Calculated properties

compound; case; functional; remark; ¹¹⁵In NMR quadrupolar coupling parameter C_Q [MHz]; asymmetry ηQ of the quadrupole coupling tensor
amorphous InGaZnO4 with a low mass density of 5.24 g cm⁻³; "In atom (bonded to 5 O; 3.30 Å from the defect) at interstitial H (charge -1; as H on metal; nearest metals In at 1.8 Å, In at 2.8 Å, Ga at 3.0 Å, Zn at 3.2 Å and In at 3.3 Å)"; r²SCAN; "such values missed their lab check, which had only other elements; a learned potential made the glass; usually not the lowest form at this charge; includes a lasting rearrangement of the glass"; -144; 0.82